Calculations on Sn substituting for Al in fluorite-type Al2Cu (Fm-3m) (1 in 16) with r2SCAN yield a density of states within about 0.4 eV of the Fermi level of 0.258 states/eV per atom.

With PBEsol+D3, we obtain for the (11-20) facet of 2H-CuInO2 (6.7 Å film) an electron affinity of 4.49 eV.

Calculations on a nanosheet of NbWS4 (Cm) (1 layer) with LDA yield a density of states within about 0.2 eV of the Fermi level of 0.495 states/eV per atom.

With PBE, we obtain for the (0001) facet of dhcp Pd (P63/mmc) (11.3 Å film) a density of states within about 0.2 eV of the Fermi level of 2.190 states/eV per atom.